wurtzite-stannite Cu2ZnSnS4; the study of doping limits (r²SCAN, against HSE06's band edges); n-type pinning energy below the CBM: 0.45 eV; p-type pinning level E_pin − E_VBM: 0.17 eV
(110) TiNiSi-type NbOsSi surface; r²SCAN; E_surf: 2.74 J/m2
Ta2Si2O7 in Cmc21; HSE06; cell volume per atom: 12.8 A^3/atom
Y36Ir12CO11 in P2/m, spin polarisation off; r²SCAN; formation enthalpy: -1.59 eV per atom
Sb2Se2S in R-3m; HSE06+D3; cell volume per atom: 24.5 A^3/atom
V4SiC2 in P63/mmc; r²SCAN; bulk modulus K: 227 GPa
LiNb3Cl8 in Cmce, H_{i}; the study of a defect (r²SCAN, against HSE06's band edges); energy of formation of the defect with the Fermi energy at the gap centre, in the growth limit that favours it: 0.95 eV
(100) Sr5Ca3Si4 surface in Pm; r²SCAN; E_surf: 0.63 J/m2
Sc2SBr2 in R-3m; r²SCAN+rVV10; cell volume per atom: 22.6 A^3/atom
Sr11Cu12MgSc12Se36 in Imm2; r²SCAN; cell volume per atom: 22.6 A^3/atom
Ga2BiTe in I41/amd; r²SCAN+rVV10; bulk modulus K: 56 GPa
Ca2Cu2Ga in Immm, (001) surface; r²SCAN; E_surf: 0.75 J/m2
Ga3AlO6 in P-1; r²SCAN; modulus of rigidity: 88 GPa; modulus of elasticity: 228 GPa
Ba6Al2O8(O2) in I4/m; a fit to the RPA's screening (on r²SCAN's bands); range-separation parameter of the model dielectric function: 1.35 Å⁻¹
YBiO3 in R3c, Ca_{Y}; the study of a defect (r²SCAN, against HSE06's band edges); energy of formation of the defect with the Fermi energy at the gap centre, in the growth limit that favours it: -0.34 eV
NiAs-type PtBi; r²SCAN+rVV10 with the RPA's correction; RPA-corrected average energy of a set of vacancies: 1.25 eV
Ca5SiO4(PO4)2 in P212121; HSE06; theoretical minimum direct band gap: 6.67 eV; vs experiment: Ca5SiO4(PO4)2 (Pnma): optical gap 5.16 eV (powder, diffuse reflectance)
(01-12) Hf5Ga2C3 surface in R-3m; r²SCAN; E_surf: 2.01 J/m2
Mg3Fe4V6O24 in P-1; r²SCAN+U; maximum magnetic moment on an individual atom: 3.96 μB; magnetization: 0.00 T; magnetic energy difference ΔE = E_other − EFM (lowest-energy other order): -12 meV per magnetic atom
(30-1) Cu2In2TeS3 surface in C2; r²SCAN; E_surf: 0.46 J/m2
Fe6Ga2Al in Cm; r²SCAN; cell volume per atom: 12.4 A^3/atom
V15WC8 in Cm; r²SCAN; theoretical density: 6.64 g/cm^3; ΔE vs. competing phases: 22 meV/atom; E_coh: 6.33 eV per atom; electronic DOS g(EF): 0.47 per eV per atom
Sc2Rh3In in P-3m1; r²SCAN; average vacancy-set energy: 1.55 eV
SrPt2Al3 in C2/m; r²SCAN; magnetization M: 0.00 μB per atom
Cu2Ga2Te3S in C2; r²SCAN; theoretical density: 5.68 g/cm^3; ΔE vs. competing phases: 30 meV/atom; E_coh: 3.31 eV per atom
(111) In4SiS4 surface in Pa-3; r²SCAN; work function Φ: 5.45 eV
ZnBeGe2N4 in I-4; DD-RSH-CAM; theoretical DD-RSH-CAM band gap: 4.41 eV
Sr3Ga2P4 in C2/c; r²SCAN; formation enthalpy: -1.05 eV per atom
Cu8PdAl15O32 in C2/m; r²SCAN+U; bulk modulus K: 201 GPa
LaSbO4 in P21/c; a fit to the RPA's screening (on r²SCAN's bands); range-separation parameter of the model dielectric function: 1.41 Å⁻¹
Cu2In2SeS3 in C2; a search for surface states (r²SCAN) (remark: may differ on a face or cut of like energy); theoretical in-gap extent of unoccupied surface states below the bulk CBM: 0.00 eV; theoretical in-gap extent of occupied surface states above the bulk VBM: 0.00 eV; theoretical energy range of the band gap covered by surface states: 0.00 eV
CdBeSe2 in P-4m2; r²SCAN+rVV10; formation enthalpy: -0.76 eV per atom